Calculated properties

We ran PBEsol ΔSCF on r2SCAN+rVV10 geometries on a C atom (in C8H14HfNO; bonded to 3 H and N; one of 2 alike) of the adsorbed product of the step O-Hf(C5H5)(NMe2)2* + MeOH → O-Hf(C5H5)(NMe2)(OMe)* + HNMe2 (earlier: HfCp(NMe2)3 binds at O-H and loses NMe2 as HNMe2) on low-cristobalite SiO₂ (101) facet terminated by single silanols at 4.9/nm² (coverage 0.61 per nm²) (remark: its lab check passed, but had no case like this; the product may have lower forms) and found that its C 1s core ionization energy (relative to the vacuum level of the surface with no adsorbate, calibrated using one experimental peak) is 290.84 eV.